First-principles data

With LDA, we obtain for the (11-20) surface plane of rhombohedral PbSrF₄ (R-3m, No. 166) (slab thickness = 8.4 Å) an electron affinity of 1.98 eV.
Calculations on the (11-20) surface of LaAgO2 (P63/mmc) (9.6 Å film) with HSEsol yield an electron affinity of 1.35 eV.